compound  space group  case  theory  remark  result
TlCuPO4  C2/c  -  r2SCAN meta-GGA  -  root-mean-square displacement of Tl along one axis at 298 K 0.145 Å; root-mean-square displacement of Cu along one axis at 298 K 0.100 Å; root-mean-square displacement of P along one axis at 298 K 0.095 Å; root-mean-square displacement of O along one axis at 298 K 0.122 Å
In$_4$RhCa  Pmma, orthorhombic  holes  r2SCAN with spin–orbit coupling  The undoped crystal's own electrons and holes change the coefficient by 10 μV/K or more up to 10²⁰ per cm³ at 300 K, up to 10²¹ at 600 K and up to 10²¹ at 900 K, and the second set's often at heavier doping and lower temperature too. Those values hang on the overlap, and on giving electrons and holes the same relaxation time. HSE06 gives these bands no gap  thermopower at 900 K for a doping level of 1e+18 cm⁻³ 6 μV/K; thermopower at 900 K for a doping level of 1e+19 cm⁻³ 6 μV/K; thermopower at 900 K for a doping level of 1e+20 cm⁻³ 5 μV/K; thermopower at 900 K for a doping level of 1e+21 cm⁻³ 5 μV/K
KLiBiF6  P-31c  -  r2SCAN meta-GGA  -  minimum Li–F interatomic distance 2.05 Å; minimum Bi–F interatomic distance 2.14 Å; minimum K–F interatomic distance 2.67 Å
MgZrIr4Zn2  P4/mmm  193Ir Mössbauer spectrum  r2SCAN meta-GGA  -  quadrupole splitting (QS) at the Ir site -0.38 mm/s; zz component of the Ir electric-field-gradient tensor in its principal axis system -2.45 ×10²¹ V/m²; EFG asymmetry (Ir) 0.00
BiAsSe$_3$  P2$_1$/m, monoclinic  conduction electrons  r2SCAN with spin–orbit coupling  The undoped crystal's own electrons and holes change the coefficient by 10 μV/K or more up to 10¹⁸ per cm³ at 300 K, up to 10¹⁹ at 600 K and up to 10²⁰ at 900 K, and the second set's often at heavier doping and lower temperature too. Those values, of which some even have their sign reversed, hang on the gap, and on giving electrons and holes the same relaxation time. r2SCAN usually makes a gap too narrow. HSE06 gives these bands a gap of 0.30 eV  thermopower at 900 K for a doping level of 1e+18 cm⁻³ 27 μV/K; thermopower at 900 K for a doping level of 1e+19 cm⁻³ -6 μV/K
ZnSb  Imm2  -  r2SCAN+rVV10  -  daylight transmission at 10 nm thickness 40 %
HgCeCsTe$_3$  Cmcm, orthorhombic  -  r2SCAN+rVV10  -  zz component of the Hg electric-field-gradient tensor in its principal axis system -14.4 ×10²¹ V/m²; EFG asymmetry (Hg) 0.35
SnRhNi$_2$  C2/m, monoclinic  -  r2SCAN with spin–orbit coupling  -  MAE/V 0.090 MJ/m³; MAE 0.061 meV per magnetic atom; μ₀H_K 1.1 T; magnetic hardness parameter κ 1.57; upper limit of the energy product 9 kJ/m³